Simulation summary

Q: What does DFT-r2SCAN give for monoclinic Ga2AuPd8 (C2/m)?
A: The reflectance (λ = 450 nm) is 54 %, the reflectance (λ = 550 nm) is 60 %, the reflectance (λ = 633 nm) is 63 % and the reflectance (λ = 650 nm) is 64 %.